bare Ru(0001), C atom (in C6H18N3Ti; bonded to 3 H and N; C-N 1.44 Å) of the adsorbed product of the step Ti(NMe2)4 → Ti(NMe2)3* + NMe2*, coverage 0.99 per nm² | r2SCAN+rVV10 (remark: the product may have lower forms) | shortest C–H bond 1.09 Å | longest C–H bond 1.10 Å | vertical offset Δz from the highest non-H atom of the pre-adsorption surface 3.8 Å